NaGaO2 [Pnma] / r2SCAN / electronic permittivity by r2SCAN 3.37
rhombohedral BeSnF<sub>6</sub> [R-3, No. 148] / r2SCAN / electronic permittivity by r2SCAN 2.26
LiSr3YMg7N8 [P3m1] / r2SCAN / electronic permittivity by r2SCAN 5.49
monoclinic Li<sub>3</sub>CuHgZnSnSiS<sub>8</sub> [P2, No. 3] / r2SCAN / electronic permittivity by r2SCAN 5.55
rhombohedral Li<sub>2</sub>Mg<sub>2</sub>O<sub>3</sub> [R-3m, No. 166] / r2SCAN / electronic permittivity by r2SCAN 2.92
beta-AgAlO<sub>2</sub> / r2SCAN / electronic permittivity by r2SCAN 3.84
ZnBeTe2 [Pmn21] / r2SCAN / electronic permittivity by r2SCAN 7.25
Ba3AlHO4 [Pnma] / r2SCAN / electronic permittivity by r2SCAN 3.70
tetragonal ZnIn<sub>2</sub>Te<sub>4</sub> [I-4, No. 82] / r2SCAN / electronic permittivity by r2SCAN 8.73
monoclinic LiC<sub>6</sub>H<sub>4</sub>O<sub>3</sub>N·H<sub>2</sub>O [P2<sub>1</sub>/c, No. 14] / r2SCAN / electronic permittivity by r2SCAN 2.77
orthorhombic Zn<sub>2</sub>Al<sub>3</sub>Sb<sub>3</sub>Te<sub>2</sub> [Cmc2<sub>1</sub>, No. 36] / r2SCAN / electronic permittivity by r2SCAN 9.08
BiBO3 [P21/c] / r2SCAN / electronic permittivity by r2SCAN 4.28